Calculated properties

monoclinic Ge1 O6 Si1 W1 (space group P2, monoclinic), +2% biaxial strain in the (001) plane | DFT-PBE | lattice parameter along the a axis 4.781 Å | lattice constant b 6.582 Å | lattice parameter c 5.305 Å | density 4.164 g/cm³ | mean nearest-neighbour distance 1.711 Å | minimum first-shell distance around Si 1.640 Å
orthorhombic Mg1 O3 Zn2 (space group Cmc2₁, orthorhombic) | DFT-PBE | lattice parameter along the a axis 3.300 Å | lattice constant b 17.05 Å | lattice parameter c 5.258 Å | density 4.561 g/cm³ | mean nearest-neighbour distance 1.993 Å | minimum first-shell distance around O 1.980 Å
WTiSi2 (space group R-3m) | DFT-PBEsol | lattice parameter along the a axis 3.501 Å | lattice parameter c 17.73 Å | density 7.621 g/cm³ | mean nearest-neighbour distance 2.500 Å
MnRh2Cu2 (space group P4/mmm) | DFT-PBE | lattice parameter along the a axis 3.069 Å | lattice parameter c 13.99 Å
monoclinic Al7 Cu1 (space group C2/m, monoclinic), -2.4% biaxial strain in the (001) plane | DFT (r2SCAN) | lattice parameter along the a axis 9.419 Å | lattice constant b 5.453 Å | lattice parameter c 4.900 Å | density 3.525 g/cm³ | mean nearest-neighbour distance 2.714 Å | minimum first-shell distance around Al 2.706 Å
AgAu2Sn (space group Pmm2), +2.4% uniaxial strain along [010] | DFT (r2SCAN) | lattice parameter along the a axis 4.842 Å | lattice constant b 6.035 Å | lattice parameter c 5.218 Å | density 13.52 g/cm³ | mean nearest-neighbour distance 2.928 Å | minimum first-shell distance around Ag 2.920 Å
trigonal Cd4 Se3 Te1 (space group P3m1, trigonal) | DFT (r2SCAN) | lattice parameter along the a axis 4.415 Å | lattice parameter c 14.41 Å | density 5.559 g/cm³ | mean nearest-neighbour distance 2.678 Å
tetragonal Al1 In5 P6 (space group P-4m2, tetragonal), -1.2% uniaxial strain along [001] | DFT-PBE | lattice parameter along the a axis 4.173 Å | lattice parameter c 17.44 Å | density 4.303 g/cm³ | mean nearest-neighbour distance 2.531 Å | minimum first-shell distance around In 2.565 Å | longest In–X distance (X = first-shell neighbor) 2.575 Å
monoclinic Al1 Cs2 Ga1 S4 (space group C2, monoclinic), +2.4% biaxial strain in the (001) plane | DFT (r2SCAN) | lattice parameter along the a axis 7.699 Å | lattice constant b 12.67 Å | lattice parameter c 5.823 Å | density 3.125 g/cm³ | mean nearest-neighbour distance 2.620 Å | minimum first-shell distance around Al 2.258 Å
monoclinic Hg2 S1 Se1 (space group Cm, monoclinic), +2.4% biaxial strain in the (010) plane | DFT-PBEsol | lattice parameter along the a axis 16.08 Å | lattice constant b 4.138 Å | lattice parameter c 7.542 Å | density 7.670 g/cm³ | mean nearest-neighbour distance 2.597 Å | minimum first-shell distance around S 2.570 Å
MgCd5Se3Te3 (space group P3m1) | DFT-PBEsol | lattice parameter along the a axis 4.442 Å | lattice parameter c 21.76 Å | density 5.388 g/cm³ | mean nearest-neighbour distance 2.695 Å | minimum first-shell distance around Se 2.630 Å | longest Se–X distance (X = first-shell neighbor) 2.682 Å
rhombohedral In1 N2 Sc1 (space group R-3m, rhombohedral) | DFT-PBEsol | lattice parameter along the a axis 3.234 Å | lattice parameter c 31.38 Å | density 6.584 g/cm³ | mean nearest-neighbour distance 2.266 Å | minimum first-shell distance around N 2.234 Å | longest N–X distance (X = first-shell neighbor) 2.312 Å